Simulation summary

the gas-phase formation of InH$_2$Cl and SiH$_3$Cl from InHCl$_2$ and SiH$_4$ via ligand exchange was studied in ωB97M-V//ωB97X-D3(BJ) (remark: not checked against measurements), where its enthalpy of reaction at 298 K equals 18.9 kJ/mol, its reaction Gibbs free energy (T = 100 °C, p = 1 bar) equals 15.0 kJ/mol, its reaction Gibbs free energy (T = 200 °C, p = 1 bar) equals 13.7 kJ/mol, its reaction Gibbs free energy (T = 300 °C, p = 1 bar) equals 12.4 kJ/mol and its reaction Gibbs free energy (T = 400 °C, p = 1 bar) equals 11.1 kJ/mol. Within PBE0-D3(BJ)//ωB97X-D3(BJ), the gas-phase formation of NbH$_2$F$_3$ and HF from NbHF$_4$ and H$_2$ by protonolysis (remark: the same calculation in ωB97M-V missed its lab check on transition metals' reaction enthalpies) is found to have an enthalpy of reaction at 298 K of 157.1 kJ/mol. gas-phase Ir(Me-amd)(CO)$_2$ + Cl -> Ir(CH$_3$NC(CH$_3$)NCH$_2$)(CO)$_2$ + HCl (Me-amd: N,N'-dimethylacetamidinate) was studied in ωB97M-V//ωB97X-D3(BJ) (remark: this method missed its lab check on transition metals' reaction enthalpies), where its enthalpy of reaction at 298 K equals -66.1 kJ/mol, its reaction Gibbs free energy (T = 100 °C, p = 1 bar) equals -69.5 kJ/mol, its reaction Gibbs free energy (T = 200 °C, p = 1 bar) equals -71.3 kJ/mol, its reaction Gibbs free energy (T = 300 °C, p = 1 bar) equals -73.3 kJ/mol and its reaction Gibbs free energy (T = 400 °C, p = 1 bar) equals -75.4 kJ/mol. the gas-phase ligand exchange Mo((CH3)3CN)2(N(CH3)2)2 + AlH(CH3)2 → MoH((CH3)3CN)2(N(CH3)2) + Al(N(CH3)2)(CH3)2 was studied in PW6B95-D3(BJ)//ωB97X-D3(BJ) (remark: not checked against measurements), where its enthalpy of reaction at 298 K equals -39.9 kJ/mol. the gas-phase ligand exchange SnCl2 + Si(CH3)3(N(CH3)2) → Sn(N(CH3)2)Cl + SiCl(CH3)3 was studied in CCSD(T)//ωB97X-D3(BJ) (remark: not checked against measurements), where its enthalpy of reaction at 298 K equals 8.0 kJ/mol. Within PBE0-D3(BJ)//ωB97X-D3(BJ), the gas-phase abstraction Ti(N(CH3)2)2Cl2 + Cl → Ti(CH3NCH2)(N(CH3)2)Cl2 + HCl (remark: the same calculation in ωB97M-V missed its lab check on transition metals' reaction enthalpies) is found to have an enthalpy of reaction at 298 K of -98.6 kJ/mol. Within ωB97M-V//ωB97X-D3(BJ), the gas-phase abstraction Rh(EtCp)(chd) + CH3 → Rh(cyclo[C(CH2CH2)CHCHCHCH])(chd) + CH4 (chd: 1,3-cyclohexadiene) (remark: this method missed its lab check on transition metals' reaction enthalpies) is found to have an enthalpy of reaction at 298 K of -16.9 kJ/mol, a reaction Gibbs free energy (T = 100 °C, p = 1 bar) of -16.5 kJ/mol, a reaction Gibbs free energy (T = 200 °C, p = 1 bar) of -16.4 kJ/mol, a reaction Gibbs free energy (T = 300 °C, p = 1 bar) of -16.3 kJ/mol and a reaction Gibbs free energy (T = 400 °C, p = 1 bar) of -16.2 kJ/mol. Within PBE0-D3(BJ)//ωB97X-D3(BJ), the gas-phase formation of Zr(OOH)F$_3$ and HF from ZrF$_4$ and H$_2$O$_2$ by protonolysis (remark: the same calculation in ωB97M-V missed its lab check on transition metals' reaction enthalpies) is found to have an enthalpy of reaction at 298 K of 29.8 kJ/mol. Within r²SCAN-D4//ωB97X-D3(BJ), the gas-phase formation of Ti(C$_2$H$_5$)Cl$_3$ and Al(C$_2$H$_5$)$_2$(CH$_3$) from Ti(CH$_3$)Cl$_3$ and Al(C$_2$H$_5$)$_3$ via ligand exchange (remark: not checked against measurements) is found to have an enthalpy of reaction at 298 K of -14.8 kJ/mol. the gas-phase protolysis W((CH3)3CN)2(N(CH3)2)2 + HCOOH → W((CH3)3CN)2(N(CH3)2)(HCOO) + HN(CH3)2 was studied in PW6B95-D3(BJ)//ωB97X-D3(BJ) (remark: the same calculation in ωB97M-V missed its lab check on transition metals' reaction enthalpies), where its enthalpy of reaction at 298 K equals -39.3 kJ/mol. the gas-phase protolysis WBr5 + HCOOH → W(HCOO)Br4 + HBr was studied in r²SCAN-D4//ωB97X-D3(BJ) (ωB97X-V for some structures) (remark: the same calculation in ωB97M-V missed its lab check on transition metals' reaction enthalpies; strong spin-orbit coupling is left out), where its enthalpy of reaction at 298 K equals -23.5 kJ/mol. Within ωB97M-V//ωB97X-D3(BJ), the gas-phase insertion Pt(CH3)2(CO)2 + SiHCl → Pt(SiHClCH3)(CH3)(CO)2 (remark: this method missed its lab check on transition metals' reaction enthalpies) is found to have an enthalpy of reaction at 298 K of -288.3 kJ/mol, a reaction Gibbs free energy (T = 100 °C, p = 1 bar) of -222.7 kJ/mol, a reaction Gibbs free energy (T = 200 °C, p = 1 bar) of -204.8 kJ/mol, a reaction Gibbs free energy (T = 300 °C, p = 1 bar) of -187.0 kJ/mol and a reaction Gibbs free energy (T = 400 °C, p = 1 bar) of -169.4 kJ/mol. the gas-phase protolysis Sn(CH3)4 + CH3SH → Sn(CH3S)(CH3)3 + CH4 was studied in CCSD(T)//ωB97X-D3(BJ), where its enthalpy of reaction at 298 K equals -82.1 kJ/mol. the gas-phase ligand exchange Sc(C2H5)2Cl + Zn(C2H5)2 → Sc(C2H5)3 + Zn(C2H5)Cl was studied in ωB97M-V//ωB97X-D3(BJ) (remark: not checked against measurements), where its enthalpy of reaction at 298 K equals 77.8 kJ/mol, its reaction Gibbs free energy (T = 100 °C, p = 1 bar) equals 77.9 kJ/mol, its reaction Gibbs free energy (T = 200 °C, p = 1 bar) equals 77.4 kJ/mol, its reaction Gibbs free energy (T = 300 °C, p = 1 bar) equals 76.8 kJ/mol and its reaction Gibbs free energy (T = 400 °C, p = 1 bar) equals 76.0 kJ/mol. the gas-phase formation of SiHI$_2$CH$_3$ and InH(CH$_3$)$_2$ from SiH$_2$I$_2$ and In(CH$_3$)$_3$ via ligand exchange was studied in PBE0-D3(BJ)//ωB97X-D3(BJ) (remark: not checked against measurements), where its enthalpy of reaction at 298 K equals -38.4 kJ/mol. Within CCSD(T)//ωB97X-D3(BJ), the gas-phase oxidative addition IrCp(CO) + HBr → IrHCpBr(CO) (remark: the same calculation in ωB97M-V missed its lab check on transition metals' reaction enthalpies; strong spin-orbit coupling is left out) is found to have an enthalpy of reaction at 298 K of -273.6 kJ/mol. the gas-phase formation of SnCl$_3$F and SiClF$_3$ from SnCl$_4$ and SiF$_4$ via ligand exchange was studied in PBE0-D3(BJ)//ωB97X-D3(BJ) (remark: not checked against measurements), where its enthalpy of reaction at 298 K equals 85.3 kJ/mol.